First-principles data

We ran r2SCAN ΔSCF on r2SCAN+rVV10 geometries on a surface Si atom (bonded to H, Si and Ge, and to Cl of the adsorbate; 0.1 Å below the adsorbate-free surface's top heavy atom) beside reacted GaCl3 (inserted into a surface Ge-Si bond) on Si0.5Ge0.5(100)-(2×1), with one H on each dimer atom (coverage 0.82 per nm²) (remark: its lab check passed, but had no case like this; one random arrangement of the alloy; other products may be lower) and found that its Si 2p3/2 binding energy (referenced to the vacuum level of the adsorbate-free surface, calibrated to one measured line) is 105.20 eV, its Si 2p3/2 relative binding energy (substrate line set to zero) is 1.24 eV, its initial-state term of ΔEB(Si 2p3/2) relative to the substrate line is 0.81 eV and its final-state component of the Si 2p3/2 CLS (referenced to the substrate line) is 0.43 eV. We ran PBEsol ΔSCF on r2SCAN+rVV10 geometries on a surface Si atom (bonded to 3 N, and to O of the adsorbate; 0.3 Å below the adsorbate-free surface's top heavy atom) beside intact adsorbed dicobalt hexacarbonyl tert-butylacetylene on bare (0001) β-Si3N4 (areal coverage of 0.67 per square nanometer) (remark: its lab check passed, but had no case like this; the surface is metastable, as it has a lower form; partly dissociated, with a bond stretched by over 18%; at best metastable, as a reacted form is lower; a bond of the surface opens) and found that its Si 2p3/2 binding energy (referenced to the vacuum level of the adsorbate-free surface, calibrated to one measured line) is 107.41 eV and its Si 2p3/2 relative binding energy (substrate line set to zero) is 0.69 eV. When a surface Si atom (bonded to Si and 4 Ti, and to W of the adsorbate; level with the adsorbate-free surface's top heavy atom) beside intact adsorbed W(NtBu)2(NMe2)2 on bare C54-TiSi2(001) (coverage 0.64 per nm²) is calculated with r2SCAN ΔSCF on r2SCAN+rVV10 geometries (remark: its lab check passed, but had no case like this; the thin slab distorts; the surface is metastable, as it has a lower form; partly dissociated, with a bond stretched by over 18%; a bond of the surface opens), the Si 2p3/2 BE (vs. EF, one-point calibration to experiment) is 98.99 eV, the Si 2p3/2 relative binding energy (substrate line set to zero) is 0.02 eV, the initial-state term of ΔEB(Si 2p3/2) relative to the substrate line is 0.05 eV and the final-state component of the Si 2p3/2 CLS (referenced to the substrate line) is -0.03 eV. We ran r2SCAN ΔSCF on r2SCAN+rVV10 geometries on a surface Si atom (bonded to 3 Si, and to O of the adsorbate; 1.8 Å below the adsorbate-free surface's top heavy atom) beside reacted Ti(OMe)4 (turned into C4H12ClO4Ti (with Cl from the slab, on Si)) on Si(100)-(2×1), with one Cl on each dimer atom (coverage 0.85 per nm²) (remark: its lab check passed, but had no case like this; other products may be lower) and found that its Si 2p3/2 binding energy (referenced to the vacuum level of the adsorbate-free surface, calibrated to one measured line) is 105.93 eV, its Si 2p3/2 relative binding energy (substrate line set to zero) is 1.01 eV, its initial-state term of ΔEB(Si 2p3/2) relative to the substrate line is 0.73 eV and its final-state component of the Si 2p3/2 CLS (referenced to the substrate line) is 0.28 eV. When a Si atom (bonded to 3 O and C) of intact adsorbed SiPh(OMe)3 on clean Mo(110) (areal coverage of 0.65 per square nanometer) is calculated with RPBE ΔSCF on r2SCAN+rVV10 geometries (remark: its lab check passed, but had no case like this), the Si 2p3/2 BE (vs. EF, one-point calibration to experiment) is 102.40 eV. We ran PBEsol ΔSCF on r2SCAN+rVV10 geometries on a Si atom (bonded to N and 3 C; Si-N 1.72 Å, Si-C 1.85 to 1.93 Å) of intact adsorbed SiMe3(NHSiMe3) on clean m-HfO2(001) (areal coverage of 0.95 per square nanometer) (remark: its lab check passed, but had no case like this; the surface is metastable, as it has a lower form; at best metastable, as a reacted form is lower; a bond of the surface opens) and found that its Si 2p3/2 binding energy (referenced to the vacuum level of the adsorbate-free surface, calibrated to one measured line) is 106.22 eV. We ran HSE06 ΔSCF on r2SCAN+rVV10 geometries on a Si atom (bonded to 3 H and N) of intact adsorbed SiH3(NiPr2) on bare Ge(100) p(2×2) surface with tilted dimers (areal coverage of 0.78 per square nanometer) (remark: its lab check passed, but had no case like this) and found that its Si 2p3/2 binding energy (referenced to the vacuum level of the adsorbate-free surface, calibrated to one measured line) is 106.09 eV.